HCO(a) → CO(a) + H(a) on the Ir(211) facet | r2SCAN+rVV10//rev-vdW-DF2 (remark: the same calculation in rev-vdW-DF2 missed its lab check; the saddle is mainly another motion than the bond's breaking) | activation barrier from the adsorbed reactant: 0.57 eV
Sb_Ta in a-TaN, mean of the per-site values | PBEsol on r2SCAN geometries (remark: not checked against measurements; a learned potential made the glass) | substitution energy (against bulk Sb and bulk Ta): 4.12 eV